Calculated properties

InP [F$\bar{4}$3m, cubic], perfect a/2⟨110⟩ edge dislocation with a ⟨110⟩ line on {001}, Burgers vector 1/2⟨110⟩, line along ⟨110⟩, glide plane (001), core structure: 5/7 ring, dipole array with cores 21 Å apart | r2SCAN (remark: not checked against measurements; the crystal between the cell's cores is strongly sheared) | shortest In–P bond in the In dislocation core 2.47 Å | maximum In–P bond length at the In core 2.79 Å | homonuclear In-In bond length, In core 2.74 Å